Formula & Space group & System & Theory & Remark & Result \\
\hline
Sr$_4$Sm$_4$Ga$_3$AlO$_{16}$ & C2 & (001) slab, against: CdTe & band alignment in G0W0 (on r²SCAN's bands) & 4f levels left out & E$_{CBM}$ − E$_{CBM}$(CdTe) at the G₀W₀ level 4.97 eV; G0W0 valence band offset (hole barrier) from CdTe -0.46 eV; G0W0 limiting barrier height from CdTe -0.46 eV \\
NaCrF$_6$ & P$\bar{1}$ & (110) slab & r²SCAN+U+rVV10 & - & E$_{surf}$ 0.24 J m-2 \\